crystal, space group, theory, remark, formation enthalpy [eV atom⁻¹], observed
CoNi3Te8, R-3, PET-OMat-S (machine-learned potential), -, -0.18, -
InIr2Zr, P4/mmm, LAK, -, -0.69, -
WNiIrRh, I-4m2, r²SCAN, -, -0.22, -
Sn5Si7, P3m1, PBEsol, -, 0.17, -
Pb5Sn2Si, R3m, LDA, -, 0.31, -
Lu2NSeF, C2/m, PET-MAD-S 1.6 (machine-learned potential), -, -2.62, -
Zn4GaAl, Pmmm, r2SCAN+SOC, -, 0.06, -
Sn3GeC2Pb2, R3m, PET-MAD-S 1.6 (machine-learned potential), -, 0.73, -
Ru2VZr, P4/mmm, HSE06, -, -0.50, -
BSeF, Amm2, PBEsol+D3(BJ), -, -1.14, -
HfLi2O3, Cmmm, optB86b-vdW, -, -3.02, "HfLi2O3 (monoclinic, C2/c): formation enthalpy = -3.0644 eV/atom (298 K)"
C2SiGe3, Cm, HSE06, doubtful: it includes the strain energy of another functional's geometry, 0.47, -
In2ScBN4, C2/m, r²SCAN, -, 0.01, -
In2ZnTe2Se2, C2, HSE06, -, -0.61, -
Ca3Ag, P-6m2, r²SCAN, -, -0.06, -
V2ZrTiN4, Cmmm, PBEsol, not the ground state; doubtful, -1.50, -
Al4NP2As, Pm, r²SCAN, -, -0.73, -
InTi2S, R3m, PBEsol, -, -0.90, -
TaTi3N, Pm-3m, HSE06, -, -0.80, -
In5As4Sb, I-4, PET-OMat-S (machine-learned potential), -, -0.20, -
Y4PSbBi2, P2/m, optB88-vdW, doubtful: it includes the strain energy of another functional's geometry, -1.19, -
V3HfCN3, Amm2, r²SCAN, -, -1.17, -
SnZrLi6, Amm2, PET-OMat-S (machine-learned potential), -, -0.04, -
Al3Cu2Ba, P6/mmm, HSE06, doubtful: it includes the strain energy of another functional's geometry, -0.24, -
MgAuPdZn, F-43m, MACE-MPA-0 (machine-learned potential), -, -0.54, -
IrCo3GeSi3, R3, r²SCAN, -, -0.38, -
SrSbPO6, P312, AM05, -, -2.07, -
AlB3N3P, R3m, HSE06, -, -0.65, -
SnGa2Sr3Si, Imm2, PET-OMAD-S (machine-learned potential), -, -0.56, -
TaNb2MoP4, Pmm2, PBEsol, -, -1.00, -
InTi2Sb3, P-4m2, OFR2, -, -0.29, -
AlSr2SbO6, I4/m, HSE06, -, -2.59, -